| Crystal | Space group | System | Theory | Result |
|---|---|---|---|---|
| SnReS4 | C2/m, no. 12 | at 4 GPa | r²SCAN+rVV10 | density of states within about 0.2 eV of the Fermi level 0.465 states/eV per atom; spin polarisation near the Fermi level 12.42 % |
| V2CrS4Se2 | P3m1, no. 156 | - | r²SCAN-L | density of states within about 0.2 eV of the Fermi level 0.302 states/eV per atom; spin polarisation near the Fermi level -42.13 %; largest spin moment on one atom 0.912 μB |